DFT results

compound, symmetry, functional, result
monoclinic Ti3NS3, P21/m, r2SCAN, Ti 3d partial density of states at the Fermi level per eV per Ti atom 0.89; N 2p partial density of states at the Fermi level per eV per N atom 0.067; S 3p partial density of states at the Fermi level per eV per S atom 0.10
orthorhombic Sr2HgSbP, Cmc21, HSE06, calculated band gap 0.51 eV
orthorhombic C4H8Br4O2Sn, Pbcn, r2SCAN+rVV10, hole effective mass along the c axis 1.8 m₀; hole effective mass along the a axis 9.2 m₀; hole effective mass along [010] 26 m₀
RhPtGe4, C2/c, r2SCAN, ⟨V_Bader⟩(Rh) 18.4 Å³; ⟨V_Bader⟩(Pt) 21.6 Å³; ⟨V_Bader⟩(Ge) 16.7 Å³
tetragonal CoZn intermetallic, P4/mmm, r2SCAN, unscreened free-carrier plasma energy ħω_p 3.78 eV; minimum unscreened ħω_p over polarizations 3.41 eV; lowest plasmon frequency 15.05 eV; plasmonic figure of merit −ε′/ε″ at 633 nm 0.26; solar absorptivity of the opaque material 40 %; visible transmittance T_vis at a film thickness of 10 nm 27 %
tetragonal AgGa2 intermetallic, I4/mcm, r2SCAN, R(450 nm) 80 %; R(550 nm) 80 %; R(633 nm) 80 %; R(650 nm) 80 %
Ti2TaO6, C2/m, r2SCAN+U, energy above the convex hull 48 meV per atom; ρ_calc 6.42 g/cc; SOC-corrected formation energy -3.210 eV atom⁻¹
rhombohedral cesium lanthanum cobalt bromide CsLaCo2Br8, R-3, r2SCAN+U+rVV10 shifted to the HSE06 gap, ordinary refractive index at 589 nm 1.87; RI at 589 nm (along c) 1.91
monoclinic PbPu(AsO4)2, C2/m, r2SCAN, modulus of the Pu atomic spin moment with SO coupling 3.34 Bohr magnetons; total spin moment (SOC included) 3.84 μB per formula unit
rhombohedral Sc3O3(AsO4), R3m, r2SCAN, absolute value of the nuclear quadrupole coupling constant of arsenic 39.0 MHz; As NQR frequency ν_NQR (highest line) 19.5 MHz
monoclinic Ag4Au2Sn3 intermetallic, C2/m, r2SCAN, unscreened free-carrier plasma energy ħω_p 5.74 eV; minimum unscreened ħω_p over polarizations 5.28 eV; lowest plasmon frequency 10.37 eV; plasmonic figure of merit −ε′/ε″ at 633 nm 0.55; solar absorptivity of the opaque material 30 %; visible transmittance T_vis at a film thickness of 10 nm 22 %
hexagonal Nb3B2As, P63/mmc, r2SCAN, average volume per atom 14.0 A^3/atom
hexagonal TaCo intermetallic, P63/mmc, r2SCAN, number of 5d electrons per tantalum atom in filled states 4.1; normalized first moment of the occupied Ta 5d projected density of states about E_F -2.63 eV; number of 3d electrons per cobalt atom in filled states 7.8; normalized first moment of the occupied Co 3d projected density of states about E_F -2.14 eV
trigonal zirconium nickel phosphide ZrNi2P2, P-3m1, r2SCAN, magnetization M 0.00 μ_B/atom
tetragonal ZnIrSbO6, P42nm, r2SCAN, in-plane (ab) electron effective mass 2.1 m₀; effective mass of electrons along the crystallographic c axis 19 m₀
rhombohedral PaSbH2, R-3m, r2SCAN, in-plane (ab) electron effective mass 1.3 m₀; effective mass of electrons along the crystallographic c axis 12 m₀
tetragonal rubidium mercury tin telluride Rb2HgSnTe4, I-42m, r2SCAN+rVV10, "density-of-states mass of conduction electrons 0.28 m₀; electron effective density of states (Nc) at 300 K 3.8e+18 cm⁻³; E_CB2 − E_CB1 2.07 eV; hole effective mass m_h* 0.96 m₀; m*_DOS,h 2.6 m₀; valence band effective density of states N_v at 300 K 1.1e+20 cm⁻³"
C8H10Mn3N8O10, P21/c, r2SCAN+rVV10, Weiss constant θ -24 K
CrSnSbO6, P42nm, r2SCAN+U, bandgap pressure coefficient α_P 27.2 meV/GPa; calculated slope of E_g versus the natural logarithm of volume -5.82 eV; calculated direct-gap volume deformation potential a_V -6.01 eV; volume scaling exponent of the magnetic moment 0.16; B 214 GPa
orthorhombic vanadium copper silicide VCuSi, Pnma, r2SCAN, V 3d partial density of states at the Fermi level per eV per V atom 0.66; Cu 3d partial density of states at the Fermi level per eV per Cu atom 0.054; Si 3p partial density of states at the Fermi level per eV per Si atom 0.091
monoclinic potassium chromium oxide K2Cr2O7, C2/c, r2SCAN, conduction-band effective mass 16.00 m₀
rhombohedral rubidium cerium zirconium sulfide Rb3Ce3ZrS8, R-3m, r2SCAN+rVV10, energy separation to the next valence band of the same spin 0.00 eV; magnitude of the VBM offset between spin channels 0.03 eV
monoclinic LaAtBr2, P21/m, r2SCAN+rVV10, formation energy -2.03 eV atom⁻¹
CaLaRh4Sn2, P-6m2, r2SCAN, unscreened plasma frequency 3.78 eV; square root of the mean-square Fermi velocity 4.45 ×10⁵ m/s; interconnect figure of merit ρλ 16.4 ×10⁻¹⁶ Ω m²; lowest free-carrier plasma energy 2.56 eV; Drude plasma energy (maximum over directions) 4.26 eV; ρ_0λ along the best axis 13.7 ×10⁻¹⁶ Ω m²